{"formula": "amorphous phase of In-Ga-Zn-O with 1:1:4 cation stoichiometry", "case": "O atom (bonded to 1 Ga and 3 Zn at 1.87 to 2.00 Å), defect-free, quenched sample 5", "xc": "HSE06 on r²SCAN geometries", "remark": "such values missed their lab check; a learned potential made the glass", "quadrupole coupling C_Q of ¹⁷O [MHz]": 2.22}